Within r²SCAN+rVV10, an SnS-type monolayer of Pb2SeTe (Pb and Se above, Pb and Te below) (coherent polarization switching at fixed lattice, s = path length over all atoms) (remark: not checked against measurements) is found to have an energy at reaction coordinate s = 0.46 Å with respect to the initial structure of 4.0 meV per 4-atom cell, an energy at reaction coordinate s = 0.52 Å with respect to the initial structure of 1.8 meV per 4-atom cell and an energy at reaction coordinate s = 0.6 Å with respect to the initial structure of 0.0 meV per 4-atom cell.